| formula | space group | system | method | result | experiment |
|---|---|---|---|---|---|
| Ta9Co8CuGa2Ge7 | #119 | (001)-oriented surface, NSP calculation | r2SCAN meta-GGA | surface energy 2.39 J/m² | - |
| NaBa2GaSe4 | #62 | - | r2SCAN meta-GGA | net magnetic moment 0.00 μB per atom | - |
| CdGe4Si4S | #160 | - | r2SCAN meta-GGA | density 4.13 g/cm³; energy above competing phases 47 meV/atom; cohesive energy 3.93 eV/atom | - |
| brucite Mg(OH)2 | #164 | - | r2SCAN+rVV10 | formation energy -1.91 eV per atom | formation enthalpy -1.9164 eV/atom (brucite, 298 K, calorimetry) |
| Ru2TaIn | Fm-3m | - | HSE06 hybrid DFT | computed least direct gap 0.47 eV | - |
| KIn2PTe2 | #115 | - | r2SCAN+rVV10 | volume 32.1 Å³ per atom | - |
| Cu3Ta7O19 | #173 | - | r2SCAN+U | net magnetic moment 0.00 μB per atom | - |
| PtGe2S | #14 | - | r2SCAN meta-GGA | formation energy -0.35 eV per atom | - |